| Formula | Case | Method | Remark | z(Ru) − z(top atoms of clean surface) [Å] | off-center displacement of Ru [Å] | Shortest d(Ru–Ti) [Å] | Shortest d(Ru–Si) [Å] | Atoms-in-molecules (AIM) charge of ruthenium [e] | Largest host-lattice atomic displacement u_max [Å] |
|---|---|---|---|---|---|---|---|---|---|
| Ru substituted for one Si atom in the top plane of the Si-terminated C49-TiSi2(021) surface | axes a < c < b, Ru shifts off its nominal site | rev-vdW-DF2 | the real surface would probably be partly covered by its own adatoms | 0.07 | 0.86 | 2.43 | 2.45 | -0.75 | 0.19 |